Formula	Case	Theory	Remark	Result
polar o-phase (Pca21) Hf0.5Zr0.5O2 (110) film with 8 layers of metal ions and vacuum on both sides	polar axis c, Hf and Zr in alternate planes, with 3 NH3 taken up on each face per 37 Å² cell	r2SCAN+rVV10	not checked against measurements; some molecules are loosely bound and turn easily; sensitive to the arrangement of H; the k-mesh can miss a band edge	mean electron affinity χ of the two faces, referenced to the bulk conduction band minimum 0.84 eV
suspended 8-cation-layer-thick TiO2 membrane cut parallel to the (100) plane of anatase (I41/amd)	in-plane lattice relaxed, with areas as cut, bare	one-shot HSE06 on r2SCAN+rVV10 orbitals and geometries	not checked against measurements; one-shot gaps come out too wide in this compound; the k-mesh can miss a band edge	electron affinity averaged over both surfaces 3.93 eV; computed bandgap energy (counting any surface states) 4.15 eV
polar o-phase (Pca21) ZrO2 (100) film with 6 layers of metal ions and vacuum on both sides	polar axis c, with 1 H2O taken up on each face per 26 Å² cell	one-shot HSE06 on r2SCAN+rVV10 orbitals and geometries	not checked against measurements; sensitive to the arrangement of H; the k-mesh can miss a band edge	mean electron affinity χ of the two faces, referenced to the bulk conduction band minimum 2.31 eV
free-standing (001) slab of monoclinic (P21/c) HfO2 with 6 cation layers	bare	one-shot HSE06 on r2SCAN+rVV10 orbitals and geometries	not checked against measurements; the k-mesh can miss a band edge	mean electron affinity χ of the two faces, referenced to the bulk conduction band minimum 2.76 eV